{"compound": "H2 Li1 Pt1", "space_group": "No. 123", "method": "DFT-PBEsol", "formation enthalpy [eV atom⁻¹]": -0.4}